Crystal & System & Functional & Remark & Result \\
\hline
amorphous In-Zn oxide (In:Zn = 5:1) & O atom (bonded to 3 In and 1 Zn at 2.09 to 2.32 Å), defect-free, quenched sample 5 & LAK on r2SCAN geometries & such values missed their lab check; a learned potential made the glass & quadrupole coupling C_Q of ¹⁷O 1.42 MHz \\
In-Zn-O in the amorphous phase (In:Zn at. ratio 1:3) & O atom (bonded to 1 In and 2 Zn; to 1 In and 3 Zn without the defect; 1.47 Å from the defect) at interstitial H (charge +1; as a hydroxyl; nearest metals Zn at 2.4 Å, Zn at 2.4 Å, Zn at 2.5 Å, Zn at 2.5 Å and In at 3.0 Å) & LAK on r2SCAN geometries & such values missed their lab check; a learned potential made the glass; includes a lasting rearrangement of the glass & quadrupole coupling C_Q of ¹⁷O -2.56 MHz \\
amorphous In-Ga oxide (In:Ga = 1:2) & O atom (bonded to 3 In and 1 Ga; 3.49 Å from the defect) at interstitial H (charge +1; as a hydroxyl; nearest metals Ga at 2.4 Å, In at 2.6 Å, In at 2.7 Å, In at 2.9 Å and Ga at 3.1 Å) & LAK on r2SCAN geometries & such values missed their lab check; a learned potential made the glass & quadrupole coupling C_Q of ¹⁷O 1.31 MHz \\
amorphous In-Ga-Zn oxide (In:Ga:Zn = 1:3:2) & O atom (of a hydroxyl; neighbours In at 2.09 Å (which has 5 O), In at 2.16 Å (6 O); H at 0.986 Å; 0.99 Å from the defect) at interstitial H (charge +1; as a hydroxyl; nearest metals Ga at 2.4 Å, In at 2.5 Å, In at 2.5 Å, Zn at 2.7 Å and Ga at 2.9 Å) & r2SCAN meta-GGA & such values missed their lab check; a learned potential made the glass & quadrupole coupling C_Q of ¹⁷O 6.85 MHz; field-gradient asymmetry η 0.34 \\
amorphous In-Ga-Zn oxide (In:Ga:Zn = 2:3:1) & O atom (bonded to 3 In and 1 Zn; 3.69 Å from the defect) at an O vacancy holding one H (charge -1; as H on metal; the missing O was bonded to 1 In, 1 Ga and 1 Zn; nearest metals In at 1.8 Å, Zn at 2.1 Å, Ga at 2.3 Å, In at 3.2 Å and In at 3.3 Å) & HSE06 on r2SCAN geometries & such values missed their lab check; a learned potential made the glass; it may ionize in a larger cell; metals trap two of the electrons, and in HSE06 such forms are almost never as stable as charge +1; includes a lasting rearrangement of the glass & quadrupole coupling C_Q of ¹⁷O -3.95 MHz \\
amorphous-phase Ga2O3 & O atom (neighbours Ga at 1.81 Å (which has 4 O), Ga at 1.85 Å (4 O), Ga at 2.01 Å (4 O); 2.46 Å from the defect) at an O vacancy with one H 2.1 Å away (charge -1; as H on metal; the missing O was bonded to 3 Ga; the metals nearest to the vacant site are Ga at 1.4 Å, Ga at 1.6 Å, Ga at 2.2 Å, Ga at 3.2 Å and Ga at 3.6 Å) & r2SCAN meta-GGA & such values missed their lab check; a learned potential made the glass; metals trap two of the electrons; the sign means little, as η is near 1 & quadrupole coupling C_Q of ¹⁷O -5.01 MHz; field-gradient asymmetry η 0.97 \\
amorphous In2O3 & O atom (bonded to 3 In; 2.64 Å from the defect) at an O vacancy holding one H (charge -1; as H on metal; the missing O was bonded to 3 In; nearest metals In at 1.7 Å, In at 1.9 Å, In at 2.2 Å, In at 3.3 Å and In at 3.7 Å) & r2SCAN meta-GGA & such values missed their lab check; a learned potential made the glass; the structure isn't a minimum in HSE06; it may ionize in a larger cell; metals trap two of the electrons, and in HSE06 such forms are almost never as stable as charge +1 & quadrupole coupling C_Q of ¹⁷O 4.34 MHz; field-gradient asymmetry η 0.76 \\
amorphous phase of In-Ga-Zn-O with 3:2:1 cation stoichiometry & O atom (bonded to 2 In and 1 Ga; 3.47 Å from the defect) at interstitial H (charge +1; as a hydroxyl; nearest metals Ga at 2.4 Å, Zn at 2.7 Å, In at 2.7 Å, Ga at 2.8 Å and In at 3.2 Å) & HSE06 on r2SCAN geometries & such values missed their lab check; a learned potential made the glass & quadrupole coupling C_Q of ¹⁷O 5.58 MHz \\